Simulation summary

Compound & Space group & Case & Method & Remark & Result \\
\hline
Zr4Ag3Pd5Sn4 & P-43m & - & r2SCAN meta-GGA & - & density of states within about 0.4 eV of the Fermi level 0.320 states/eV per atom \\
AgCuSnTe3 & P21/m & -0.8% uniaxial strain along [100] & HSE06 hybrid DFT & - & density of states within about 0.4 eV of the Fermi level 0.358 states/eV per atom \\
CdZnLa4As8 & I-42m & - & r2SCAN meta-GGA & - & density of states within about 0.4 eV of the Fermi level 0.225 states/eV per atom \\
Zr5Al3C & P63/mcm & - & DFT (PBEsol) & - & density of states within about 0.4 eV of the Fermi level 0.748 states/eV per atom \\
In3VO6 & R3 & AFM, alternating (10-11) planes & r2SCAN meta-GGA & doubtful: the average over energy may be far from the value at the Fermi level itself, and can even change the other way & density of states within about 0.4 eV of the Fermi level 0.196 states/eV per atom \\
PdTiGe & Pnma & uniaxial strain ε = -0.5% along [001] & BEEF-vdW & doubtful: the average over energy may be far from the value at the Fermi level itself, and can even change the other way & density of states within about 0.4 eV of the Fermi level 0.497 states/eV per atom \\
MoO2 & Pa-3 & - & BLYP & - & density of states within about 0.4 eV of the Fermi level 0.470 states/eV per atom; spin polarisation near the Fermi level 25.57 %; largest spin moment on one atom 1.668 μB \\
Cu3CaSi2 & P63/mmc & - & vdW-DF-cx & - & density of states within about 0.4 eV of the Fermi level 0.336 states/eV per atom \\
Mo5Ge3 & I4/mcm & +2.25% shear strain between [100] and [001] & r2SCAN meta-GGA & - & density of states within about 0.4 eV of the Fermi level 0.633 states/eV per atom; energy relative to the unstrained cell 2.189 meV/atom; shear stress 2.092 GPa \\
NiCr2SrF8 & Cmmm & - & r2SCAN meta-GGA & - & density of states within about 0.4 eV of the Fermi level 0.259 states/eV per atom; spin polarisation near the Fermi level 9.62 %; largest spin moment on one atom 3.547 μB \\
Nb2Co8NiTa & P3m1 & - & DFT (PBEsol) & - & density of states within about 0.4 eV of the Fermi level 1.302 states/eV per atom; spin polarisation near the Fermi level -5.84 %; largest spin moment on one atom 0.494 μB \\
AlAg6Co & P4/mmm & - & SOGGA & - & density of states within about 0.4 eV of the Fermi level 0.597 states/eV per atom; largest spin moment on one atom 1.695 μB \\
Cu3AsS3Se & Ama2 & - & WC & - & density of states within about 0.4 eV of the Fermi level 0.273 states/eV per atom \\
AlPt12Fe3 & P4/mmm & +2.25% biaxial strain in (001), no Poisson relaxation & HSE06 hybrid DFT & - & density of states within about 0.4 eV of the Fermi level 0.420 states/eV per atom; spin polarisation near the Fermi level -9.27 %; largest spin moment on one atom 3.940 μB \\
GaIn2PtZr4 & P4mm & - & HSE06 hybrid DFT & - & density of states within about 0.4 eV of the Fermi level 0.568 states/eV per atom \\
Al3Sc2SiGe & P1 & - & DFT-LDA & - & density of states within about 0.4 eV of the Fermi level 0.311 states/eV per atom \\
Al2Cr5CN2 & R-3m & spin polarization neglected & DFT (PBEsol) & - & density of states within about 0.4 eV of the Fermi level 1.052 states/eV per atom; energy relative to the ferromagnetic start 43.88 meV per Cr atom \\
PtCr2WC & P4/mmm & - & r2SCAN meta-GGA & - & density of states within about 0.4 eV of the Fermi level 0.680 states/eV per atom; largest spin moment on one atom 1.877 μB \\
Ge8SiC7 & P3m1 & +0.8% (0001) biaxial strain & DFT-LDA & - & density of states within about 0.4 eV of the Fermi level 0.243 states/eV per atom \\
GeIn4STe6 & P-3m1 & -2% (0001) biaxial strain & r2SCAN+rVV10 & - & density of states within about 0.4 eV of the Fermi level 0.266 states/eV per atom; energy relative to the unstrained cell 6.843 meV/atom; mean in-plane stress, positive in tension -1.835 GPa \\
Pt4SeS5Te2 & P1 & - & v2-sregTM & - & density of states within about 0.4 eV of the Fermi level 0.226 states/eV per atom \\
ZrTeSe & P-3m1 & - & HSE06+D3(BJ) & - & density of states within about 0.4 eV of the Fermi level 0.181 states/eV per atom \\
Bi4Zr4Cd3Mg & Amm2 & - & r2SCAN-L & doubtful & density of states within about 0.4 eV of the Fermi level 0.487 states/eV per atom \\
GaB5P6 & P3m1 & +3% biaxial strain in (10-10), no Poisson relaxation & MS-B86bl & - & density of states within about 0.4 eV of the Fermi level 0.061 states/eV per atom \\